When KScMg2F8 (Cm) is calculated with DFT (PBE), the mean distance from the Mg site to its 5 nearest neighbours is 1.982 Å. We ran DFT (PBEsol) on Mg2Mn3O8 (C2/m) and found that its mean distance from the Mg site to its 5 nearest neighbours is 2.101 Å.